monoclinic ordered Sb$_2$Se$_{1.5}$Te$_{1.5}$(010) surface [C2/m], 8.3 Å thick film; GGA-PBE; VBM depth below vacuum 4.80 eV
B2 AlRu, mercury atom occupying an aluminum lattice site, 1 of 16 replaced; DFT-LDA; substitution energy E$_{sub}$ 3.26 eV